Simulation summary

Q: What does DFT-r2SCAN give for MgInGaO4 [Imma]?
A: The ΔE_f is -2.24 eV per atom.

Task: estimate the DFT-r2SCAN result for ThSb [Pm-3m].
Answer: ΔE_f -0.93 eV per atom

Task: estimate the DFT-r2SCAN result for ZnSc3N2 [P63/mmc].
Answer: ΔE_f -1.49 eV per atom

Task: estimate the DFT-r2SCAN result for FeCrTeO6 [Cmmm].
Answer: ΔE_f -1.68 eV per atom

Task: estimate the DFT-r2SCAN result for Zr5Sn3S [P63/mcm].
Answer: ΔE_f -0.98 eV per atom

Q: What does DFT-r2SCAN give for Sc6Te2Se [P-62m]?
A: The ΔE_f is -1.00 eV per atom.

Task: estimate the DFT-r2SCAN result for Pd3Cu5 [Cmmm].
Answer: ΔE_f -0.10 eV per atom

Task: estimate the DFT-r2SCAN result for Ba2In7 [P-3m1].
Answer: ΔE_f -0.49 eV per atom

Task: estimate the DFT-HSE06 result for Li2RuO3 [C2/m].
Answer: ΔE_f -1.61 eV per atom

Q: What does DFT-r2SCAN give for La3Ag4Sn4 [Immm] (spin-paired calculation)?
A: The ΔE_f is -0.65 eV per atom.

Q: What does DFT-r2SCAN give for Cs2Mn3S4 [Ibam]?
A: The ΔE_f is -1.33 eV per atom.

Q: What does DFT-r2SCAN give for Th3NiSi2 [Pnma]?
A: The ΔE_f is -0.68 eV per atom.

Q: What does DFT-r2SCAN give for α-ZrSi [Pnma]?
A: The ΔE_f is -0.98 eV per atom.
Experimentally, it has a formation enthalpy of -37 kcal/mol (FeB type, 298 K).

Task: estimate the r2SCAN+U result for Sr3Ti6Ta2O21 [P63/mcm].
Answer: ΔE_f -3.19 eV per atom

Q: What does DFT-r2SCAN give for Sr6Y2Ga4O15 [P2/c]?
A: The ΔE_f is -2.90 eV per atom.

Q: What does r2SCAN+rVV10 give for Mn3N [P6322]?
A: The ΔE_f is -0.37 eV per atom.
In experiments on Mn3N (phase not stated), the formation enthalpy is -31.2 kcal/mol (298 K).

Task: estimate the r2SCAN+rVV10 result for Tl2MnGeTe4 [I-42m].
Answer: ΔE_f -0.34 eV per atom

Q: What does DFT-HSE06 give for In2GeS [I-42d]?
A: The ΔE_f is -0.29 eV per atom.

Task: estimate the DFT-r2SCAN result for Tl2Ag2ThSe4 [C2/m].
Answer: ΔE_f -0.94 eV per atom

Task: estimate the DFT-r2SCAN result for LuAuGe [P63mc].
Answer: ΔE_f -0.82 eV per atom

Q: What does DFT-r2SCAN give for BaCeAu4Ge4 [P4/mmm]?
A: The ΔE_f is -0.55 eV per atom.

Q: What does DFT-HSE06 give for AgCuIn2S4 [I-42m]?
A: The ΔE_f is -0.59 eV per atom.

Q: What does r2SCAN+rVV10 give for Cd2Zn2Te3Se [C2]?
A: The ΔE_f is -0.58 eV per atom.

Q: What does DFT-r2SCAN give for half-Heusler MgCuSb [F-43m]?
A: The ΔE_f is -0.34 eV per atom.